- InAlP2 (P-4m2) with C on 12.5% of the In sites (1.4×10²¹ cm⁻³), ordered alloy, periodic array of neutral dopants, at the undoped r2SCAN lattice, site symmetry m, no spin-orbit coupling: LAK on r²SCAN geometries (remark: not checked against measurements) calculated energy gap of the pure host crystal 2.325 eV
- hydroxylated monoclinic HfO2(001), with 7.6 bridging OH per nm², C atom (bonded to H and 2 C) of intact adsorbed hexafluoroacetylacetone (enol), coverage 0.95 per nm²: r²SCAN on r²SCAN+rVV10 geometries (remark: at best metastable, as a reacted form is lower) C Bader charge (ground state) 0.07 e, C Bader charge (core-hole state, incl. hole charge) -1.20 e, number of electrons gained by the adsorbate on core-hole formation from Bader analysis, which overestimates the charge transfer 0.21
- Nb2N (space group P-31m), W migration by the interstitial mechanism: HSE06 on r²SCAN geometries (remark: not checked against measurements; a lower path may be missing; a hybrid on so coarse a k-mesh is unreliable in a metal) migration barrier within the (001) plane 2.37 eV
- wet chemical oxidation of the Ga-P bond in GaP (cluster model Ga(OH)$_2$(H$_2$O)-PH$_2$) by aqueous H$_2$O$_2$, microsolvated by 3 additional H2O, c(etchant) = 1 mol/L, oxidation in multiple steps: LC-ωPBE-D3(BJ)/SMD//B3LYP-D4 (remark: this method missed its lab check; includes the metal's uptake of water; the metal may hold too few waters) free energy of activation from the separated reactants to the first transition state at 25 °C (Ga–O bond formation with 2 hydrogen transfers) 38.5 kJ/mol, Gibbs free energy of the first intermediate (bond intact, new non-water ligand on the metal) relative to the separated reactants at 25 °C 7.5 kJ/mol, free energy of the hydrogen-transfer transition state TS2 with respect to the isolated reactants at 25 °C 60.1 kJ/mol, ΔG(separated reactants → Int2) at 25 °C, with the bond still intact and a new ligand other than water on the metal 21.2 kJ/mol, ΔG$_{TS3}$ (relative to separated reactants, P-O formation, Ga-P cleavage, O-O cleavage, H transfer, T = 25 °C) 114.1 kJ/mol
- Hf$_{0.5}$Zr$_{0.5}$O$_2$:Se in the polar Pca21 orthorhombic phase, 3.12% anion-site substitution, unstressed, one Hf$_{16}$Zr$_{16}$O$_{62}$Se$_2$ SQS, uniform polarization inversion, SA-type oxygen displacement across the cation planes, Pbcm structure on the path: r²SCAN+rVV10 volume per cation site (TS) 33.76 Å3, calculated energy band gap (at the transition state) 2.53 eV
- Ti$_5$Si$_3$ (pentatitanium trisilicide) (space group P6$_3$/mcm), interstitial He diffusion, in the (001) plane, where transport is slowest: PBEsol + harmonic transition-state theory on rescaled r²SCAN geometries and vibrations (remark: not checked against measurements) log10 of the diffusion coefficient in m²/s at 100 °C -37.6, log10 of the diffusion coefficient in m²/s at 400 °C -23.2, log10 of the diffusion coefficient in m²/s at 800 °C -16.5, diffusion activation energy Q (from the slope of the Arrhenius plot at 400 °C) 2.40 eV, log10 of the diffusion pre-exponential factor D$_0$ (m²/s) at 400 °C -5.2
- bare 4H-SiC(11-20), C atom (in C5H7O2; bonded to H and 2 C, and to C of the surface) of reacted acetylacetone (enol) (split into C5H7O2 (on C and Si) and H (on C)), coverage 0.93 per nm²: HSE06 ΔSCF on r²SCAN+rVV10 geometries (remark: other products may be lower) C 1s BE (vs. E$_{vac}$ of the adsorbate-free surface, one-point calibration to experiment) 289.80 eV, C 1s binding energy shift relative to the substrate peak 1.90 eV
- CHNH$_2$ adsorbed on Al/Cu-terminated η2-CuAl(001) (axes b < c < a): r²SCAN+rVV10//rev-vdW-DF2 (remark: the same calculation in rev-vdW-DF2 missed its lab check) ΔE$_{form}$ with CH$_4$, NH$_3$ and H$_2$ gases as the energy reference 1.12 eV
- gaseous CoCl(tmeda), name: chloro(tetramethylethylenediamine)cobalt: G0W0@ωB97X-D3(BJ)//ωB97X-D3(BJ) (remark: not checked against measurements) electron binding energy of occupied level 7, numbered downward from the highest with degenerate levels taken together 7.5 eV, electron binding energy of occupied level 8, numbered downward from the highest with degenerate levels taken together 8.1 eV, electron binding energy of occupied level 9, numbered downward from the highest with degenerate levels taken together 9.3 eV, electron binding energy of occupied level 10, numbered downward from the highest with degenerate levels taken together 9.3 eV, electron binding energy of occupied level 11, numbered downward from the highest with degenerate levels taken together 9.5 eV, electron binding energy of occupied level 12, numbered downward from the highest with degenerate levels taken together 9.6 eV
- reactant adduct in the vapor-phase ligand-exchange step GeCl$_2$(CH$_3$)$_2$ + Al(CH$_3$)$_3$ → GeCl(CH$_3$)$_3$ + Al(CH$_3$)$_2$Cl, spin multiplicity 1: r²SCAN-D4//ωB97X-D3(BJ) (remark: not checked against measurements) enthalpy at 298 K with respect to the infinitely separated reactants -36.3 kJ/mol
- Re (rhenium) (space group P6$_3$/mmc), Pd diffusion via vacancies, occupying the Re lattice site, associated with a missing Re atom: PBEsol on r²SCAN geometries (remark: the same calculation in r2SCAN missed its lab check on differences between solutes) intrinsic diffusion activation energy (equilibrium vacancies) 5.35 eV, Q at fixed vacancy concentration 1.86 eV
- α-cristobalite SiO$_2$(101) surface with 4.9 single silanol groups per nm², band of the bend of CH bonded to two C and Ru (the 2nd highest in wavenumber of 5 such; one mode per cell) at the reacting site before the step O-Ru(C5H5)* + HCOOH → O-Ru(O2CH)* + CpH (earlier: RuCp2 binds at O-H and loses Cp as CpH), cell area 1.6 nm²: PBEsol (remark: not checked against measurements) I$_{IR}$ per cell (E ⊥ surface) 0.0 km/mol
- HF$_2$⁻ cleavage of the Si–H bond of SiH(NH$_2$)$_2$–H in water, a hydrogen-rich nitride or polysilazane cluster model, plus 3 explicit H2O, etchant conc. 1 M, proceeding associatively: DLPNO-CCSD(T)/CBS//B3LYP-D4 plus ωB97M-V/SMD solvation (remark: this method missed its lab check) Gibbs free energy of the reactant complex relative to the separated reactants at 25 °C 33.2 kJ/mol, ΔG of TS1 for Si-F bond formation at 25 °C with respect to the separate reactants 37.6 kJ/mol, relative Gibbs energy of intermediate 1 (adduct, 25 °C, separated reactants = 0) -22.8 kJ/mol, Gibbs energy at 25 °C of the 2nd TS (Si–O bond formation, 2 hydrogen transfers) minus that of the separated reactants 47.3 kJ/mol, Gibbs free energy of the second intermediate (adduct) relative to the separated reactants at 25 °C -43.6 kJ/mol, Gibbs free energy of TS3 (Si-H bond cleavage) relative to the separated reactants at 25 °C 54.2 kJ/mol
- Er-doped polar orthorhombic HfO$_2$ (Pca2₁) with Er on 6.25% of cation sites and charge-compensating vacancies on 1.56% of O sites, Hf$_{30}$Er$_2$O$_{63}$ SQS (one configuration), (001) film strained biaxially by 0%, collective polarization reversal, anions crossing the cation planes, Pbcm-mediated: r2SCAN (remark: the same calculation in r2SCAN+rVV10 missed its lab check; real films switch at far lower fields) intrinsic coercive field for forward switching, from the steepest slope of the energy path 19.7 MV/cm, E$_c$,int from the path's maximum slope, backward direction 19.4 MV/cm
- HI/Al-terminated Al$_3$Ta(110) with an I precoverage of 6.5 nm⁻², surface cell area 1.4 nm²: optB88-vdW//rev-vdW-DF2 (remark: the same calculation in rev-vdW-DF2 missed its lab check on clean surfaces; an adsorbed state may be short-lived; the layer has a lower arrangement that the search missed) adsorption energy relative to that on the clean surface (positive = destabilized) 0.03 eV
- amorphous In-Ga oxide (In:Ga = 1:2), Ga atom (bonded to 5 O at 1.86 to 2.00 Å), defect-free, quenched sample 3: r²SCAN with semicore states (remark: such values missed their lab check; a learned potential made the glass) gallium-71 quadrupolar coupling C_Q 11.6 MHz